Simulation summary

[detailed balance with unit sticking on rev-vdW-DF2] Al(N(CH3)2)3 adsorbed on Al/Cu-terminated η2-CuAl(001) (axes b < c < a) (remark: this method missed its lab check on binding energies): log10 of the desorption rate constant in s⁻¹ (200 °C) = -12.4, log10 of the desorption rate constant in s⁻¹ (300 °C) = -6.9, log10 of the desorption rate constant in s⁻¹ (400 °C) = -3.1
[r²SCAN+rVV10//rev-vdW-DF2] reaction Rh(acac)(cod)* → Rh(cyclo[CH2CH2CHCHCH2CHCHCH])(acac)* + H* on Rh(111) precovered with 15.9 Zn per nm², 1.57 nm² cell, acac: acetylacetonate, cod: 1,5-cyclooctadiene (remark: the same calculation in rev-vdW-DF2 missed its lab check on clean surfaces' barriers; the slab's lower magnetic state isn't used; it binds differently on the clean surface): energy of the transition state less that on the clean surface, both relative to the gas = 3.10 eV